{"compound": "Rb2P5N", "space_group": "Fmmm", "method": "PBEsol+D3(BJ)", "remark": "doubtful: it includes the strain energy of another functional's geometry", "alloy formation enthalpy from the I4/mcm parent compounds RbN3 and RbP3 [meV per atom]": 12.10}
{"compound": "Rb2P3N3", "space_group": "#69", "method": "OFR2", "remark": "doubtful: the cell and its end members may not have kept one structure", "alloy formation enthalpy from the I4/mcm parent compounds RbN3 and RbP3 [meV per atom]": 113.6}